Computed values

[r2SCAN meta-GGA] CeHSe (space group P63/mmc): μ0M = 0.20 T
[r2SCAN meta-GGA] tetragonal TiMn5Al4 (space group P4/mmm): μ0M = 1.18 T, degree of spin polarisation at the Fermi energy = -18 %
[r2SCAN meta-GGA] rhombohedral CeCoH6 (space group R-3m): μ0M = 0.18 T
[r2SCAN meta-GGA] Ag2MgAsS4 (space group I-4): μ0M = 0.049 T, degree of spin polarisation at the Fermi energy = 30 %
[r2SCAN meta-GGA] cubic MnFe15 (space group Pm-3m): μ0M = 2.19 T, degree of spin polarisation at the Fermi energy = -19 %
[r2SCAN meta-GGA] TaVMn2Fe2Ge2 (space group P-4m2): μ0M = 0.89 T, degree of spin polarisation at the Fermi energy = -21 %
[r²SCAN+U] tetragonal BaAc2Mn2O7 (space group I4/mmm): μ0M = 0.55 T, degree of spin polarisation at the Fermi energy = 100 %
[r²SCAN+U] monoclinic Tl2PuBr6 (space group P2_1/c): μ0M = 0.14 T
[r2SCAN meta-GGA] Mn2Pd9Sn (space group P4/mmm): μ0M = 0.61 T, degree of spin polarisation at the Fermi energy = -28 %
[r2SCAN meta-GGA] Mn3Ni12Sb (space group P4/mmm): μ0M = 1.10 T, degree of spin polarisation at the Fermi energy = -25 %
[r2SCAN meta-GGA] Zr3MoCo8 (space group R3m): μ0M = 0.82 T, degree of spin polarisation at the Fermi energy = -7 %
[r²SCAN+U] tetragonal Sr2CuRuO6 (space group I4/m): μ0M = 0.096 T, degree of spin polarisation at the Fermi energy = 100 %